DFT results

wurtzite GaN (P63mc), Si on Ga's site next to interstitial N, charge +1, Cs symmetry, local vibrational mode: the 2nd highest of 11, shared by the defect's N and Si | HSE06 at r2SCAN's lattice | harmonic vibrational frequency 896 cm⁻¹
Mo((CH3)3CN)2Cl2 adsorbed on Mo(110) precovered with 9.1 CO per nm², 1.75 nm² of surface per periodic cell | RPBE//rev-vdW-DF2 (remark: the same calculation in rev-vdW-DF2 missed its lab check on clean surfaces; the surface itself rearranges; the layer rearranges into a higher form than its reference, and a lower one may exist; it may split as it lands; a ligand has nearly left the adsorbed molecule; an adsorbed state may be short-lived) | adsorption energy difference from the bare surface (positive if weaker) 5.15 eV
wurtzite AlN (P63mc), P on Al's site, charge 0, C3v symmetry, atom: the defect's P, with 3 N as neighbours | r²SCAN | highest single-atom vibrational wavenumber with all other atoms frozen 477 cm⁻¹ | ν̃_E (intermediate-stiffness axis, all other atoms fixed) 407 cm⁻¹ | Einstein wavenumber along the softest principal axis (all other atoms fixed) 405 cm⁻¹
V_O–2H complex near the HfSiO₄/Si(001) interface, 0.4 Å from the upper (001) face of Si, interface 1, into amorphous HfSiO₄ | HISS (remark: one site in one model; its depth differs with its charge; not checked against measurements) | binding energy relative to 2 free H atoms (positive if bound), Fermi level at mid-gap of Si 4.53 eV
alpha-Al₂O₃, C–Hf complex (C_O–Hf_Al), q = 0, point group C1 | RPBE at r2SCAN's lattice | mean C–Al distance (defect C to 2 Al neighbours) 1.909 Å
TaI on Si-terminated TaSi₂(10-12) with 15.7 preadsorbed Si atoms per nm², 1.53 nm² of surface per periodic cell | r2SCAN+rVV10//rev-vdW-DF2 (remark: the same calculation in rev-vdW-DF2 missed its lab check on clean surfaces; the surface itself rearranges; the layer rearranges into a lower form than its reference; the layer is metastable) | E_form (ref. Ta(s), HI(g), H₂(g)) -2.32 eV | adsorption energy difference from the bare surface (positive if weaker) -0.38 eV
Ir(100) slab, initially bare, with S surface coverage of 10.2 atoms per square nanometre, removal of one surface atom as Ir(g), simulation cell with a 1.18 nm² cross-section parallel to the surface | rev-vdW-DF2//r2SCAN+rVV10 (remark: not checked against measurements; an upper bound) | removal energy at the easiest site found, with any ligands taken from the surface 8.49 eV
Hf1 O4 Si1 (I4₁/amd, #141), Cᵢ migration, path: the lowest for long-range travel along one line, charge +4 | r²SCAN (remark: not checked against measurements) | migration energy 2.13 eV
Ge(100)-2×1 with the dangling bond of every dimer atom saturated by one H, etch step (*Ge)2(*GeH)GeCl + HCl(g) → (*Ge)(*GeH)GeCl2 + *GeH (HCl breaking the Ge-Ge back bond), computational cell spanning 1.28 nm² in the surface plane | transition-state theory on HSE06-D3(BJ)//r2SCAN+rVV10 with a ωB97M-V cluster correction (remark: r2SCAN+rVV10 missed its lab check on barriers) | log10 of the elementary-step rate per free surface site in s⁻¹ from the gas at p = 1 Torr and T = 25 °C -21.4 | log10 of the elementary-step rate per free surface site in s⁻¹ from the gas at p = 1 Torr and T = 250 °C -11.0 | log10 of the elementary-step rate per free surface site in s⁻¹ from the gas at p = 1 Torr and T = 600 °C -5.3 | log10 k (k in s⁻¹, reaction from the adsorbed state, 25 °C) -16.1 | log10 k (k in s⁻¹, reaction from the adsorbed state, 250 °C) -3.9 | log10 k (k in s⁻¹, reaction from the adsorbed state, 600 °C) 2.6
a-SiO₂ surface with an areal OH density of 4.1 × 10¹⁴ cm⁻², reaction O-H* + Si2Cl6 → O-SiCl3* + SiHCl3 (first ligand exchange; SiCl3 = trichlorosilyl), calculated in a cell of 1.45 square nanometers | HSE06-D3(BJ)//r2SCAN+rVV10 (remark: not checked against measurements; one patch of a glass that a learned potential made) | adsorption energy E_ads of the reactant (negative = exothermic) -0.90 eV | energy of reaction ΔEr (reactants and products both separated) -1.37 eV | overall reaction energy at the most favourable site found (isolated reactants → isolated products) -1.52 eV | relative energy of the adsorbed product state before desorption (separated reactants = 0) -2.16 eV | volatile by-product desorption energy 0.80 eV
Si-I, Se–Cl complex (Se_Si–Clᵢ), global-minimum configuration found for each charge state | HSE | ΔE^f (q = +1, EF = Ev, hydrostatic, ΔV/V0 = -1.5%) 213 meV | ΔE^f (q = +1, EF = Ev, hydrostatic, ΔV/V0 = +1.5%) -210 meV | formation energy shift for q = +1 at EF = EV under +2% in-plane biaxial strain on (001), energetically preferred orientation -241 meV | ΔE_form (-1% strain, uniaxial stress ∥ [110], q = +1, EF at VBM, most stable orientation) 50 meV | ΔE_form (+1% strain, uniaxial stress ∥ [110], q = +1, EF at VBM, most stable orientation) -167 meV
dimer-reconstructed Si₀.₅Ge₀.₅(100) bearing OH on Si and H on Ge in all dimers, in an alternating left-right pattern along the row, C atom (in C2H5; bonded to 3 H and C) of reacted AlEt3 (split into C4H11AlO (with OH from the slab, with no bond to the surface) and C2H5 (on Si)), adsorbed at an areal density of 0.82/nm² | HSE06 ΔSCF on r2SCAN+rVV10 geometries (remark: not checked against measurements; one random arrangement of the alloy; other products may be lower) | C 1s binding energy shift relative to C bonded to 3 H and C in gas-phase AlEt3 -1.18 eV
In-Zn-O in the amorphous phase (In:Zn at. ratio 1:2), O atom (bonded to 1 In and 3 Zn; 3.75 Å from the defect) at interstitial H (charge +1; as a hydroxyl; nearest metals Zn at 2.4 Å, Zn at 2.4 Å, Zn at 2.5 Å, Zn at 2.6 Å and In at 2.6 Å) | r²SCAN (remark: not checked against measurements; a learned potential made the glass; without the cell's charged background, about 0.2 eV higher per unit of positive charge; with the core hole its sign may differ) | initial-state O 1s core-level shift (CLS) from the mean O binding energy in the defect-free film -0.10 eV | ΔEB(O 1s, initial state) with respect to the same site in the defect-free cell 0.06 eV
normal near-interface Si-Si bond with F introduced at the site in model 2 of the SiO₂/Si(001) stack, at a depth of 1.9 Å in the Si from interface 1 | HSE (remark: one site in one model) | M_tot (spin) for charge state 0 1 μB | length of the shortest bond formed by the F atom, with Si, charge state 0 1.607 Å | atomic charge of F in the intrinsic atomic orbital basis, charge state 0 -0.55 e | largest Hirshfeld-projected spin on any one atom, an Si atom, charge state 0 0.54 μB
hydrolysis of the Si–O bond in the SiO₂ cluster model Si(OH)F₂-OSiH₃ by H2O in aqueous solution, pure water, 2 explicit water molecules added, via the associative pathway | ωB97M-V/SMD//B3LYP-D4 (remark: this method missed its lab check) | effective activation Gibbs energy at 25 °C (maximum rise above the lowest preceding minimum, reactants included) 52.7 kJ/mol | lg(k/s⁻¹) per bond from Eyring theory in pure H2O at 25 °C 3.6
slab model of the orthorhombic Pca21 HfO₂ (101) surface (free-standing, 4 cation layers), P ∥ c, 3 H₂O(ads) per face and 1 H⁺ transferred (+ face → − face) per 36 Å² cell | r2SCAN+rVV10 (remark: not checked against measurements; the bare film is only metastable; sensitive to the arrangement of H) | shift in bulk-based ionization potential from the bare-slab value (averaged over both surfaces) -0.27 eV